compound, space group, theory, result
tetragonal Zr2PtGa2, P4/mbm, r2SCAN meta-GGA, reflectance (450 nm) 51 %; reflectance (550 nm) 49 %; reflectance (633 nm) 48 %; reflectance (650 nm) 49 %
trigonal PdIr2O6, P321, r2SCAN meta-GGA, magnetic moment 0.00 μB per atom
orthorhombic SrLaAuSeS2, Cmcm, r2SCAN+rVV10 shifted to the HSE06 gap, refractive index at 589 nm (along a) 2.82; refractive index at 589 nm (along b) 2.74; refractive index at 589 nm (along c) 2.78
Au2InSb, Amm2, r2SCAN meta-GGA, resistivity times mean free path along worst axis 13.7 ×10⁻¹⁶ Ω m²
hexagonal YPt2B, P6222, r2SCAN meta-GGA, interband ε2 (3 eV) 13; interband ε2 (5 eV) 10
Y4PtIn3, P4/mmm, r2SCAN meta-GGA, bulk modulus 70 GPa
trigonal Rb2LiNiCl6, P-3m1, r2SCAN+U+rVV10, magnetic moment 0.10 μB per atom
Li2BeF4, R-3, r2SCAN meta-GGA, electron effective mass 0.77 electron masses
tetragonal Nb2Pd9Pt, P4/mmm, r2SCAN meta-GGA, mean Bader charge (Nb) 1.53 e; mean Bader charge (Pd) -0.30 e; mean Bader charge (Pt) -0.37 e
tetragonal Cs2Hg2SnBr4, I4/mmm, r2SCAN+rVV10, states at the Fermi level 0.030 per eV per atom
KNO2, Cm, r2SCAN meta-GGA, "electrons per atom (filled shells, K 3p) 6.0; band centre from the valence band top (filled shells, K 3p) -12.15 eV; electrons per atom (filled shells, N 2p) 2.5; band centre from the valence band top (filled shells, N 2p) -5.98 eV; electrons per atom (filled shells, O 2p) 4.5; band centre from the valence band top (filled shells, O 2p) -3.68 eV"
triclinic Sr(OH)Cl·4H2O, P-1, r2SCAN+rVV10, electron mass within layers 0.50 m_e; electron density of states mass 0.52 m_e; effective density of conduction states at 300 K 9.4e+18 per cm³; distance to the next conduction band 2.10 eV; hole mass 13 m_e; hole mass within layers 10 m_e
tetragonal ZnGa2AlAs4, I-42m, r2SCAN meta-GGA, field gradient Vzz (Zn) -0.33 ×10²¹ V/m²; field gradient's asymmetry (Zn) 0.00; quadrupole coupling size (Zn) 0.966 MHz; highest NQR line (Zn) 0.290 MHz; field gradient Vzz (Ga) 0.27 ×10²¹ V/m²; field gradient's asymmetry (Ga) 0.00
orthorhombic Zr3Ni6Ge5, Pmmn, r2SCAN meta-GGA, plasma frequency 2.19 eV; rms Fermi velocity 2.44 ×10⁵ m/s; resistivity times mean free path 27.5 ×10⁻¹⁶ Ω m²; lowest plasma frequency 1.47 eV; highest plasma frequency 3.00 eV; resistivity times mean free path along best axis 16.0 ×10⁻¹⁶ Ω m²
β-PrZnPO, R-3m, r2SCAN meta-GGA, electron mass (in the ab plane) 0.52 m_e; electron mass (along c) 1.8 m_e
tetragonal Ce2WC2, P42/mnm, r2SCAN meta-GGA, field gradient Vzz (W) -30.1 ×10²¹ V/m²; field gradient's asymmetry (W) 0.26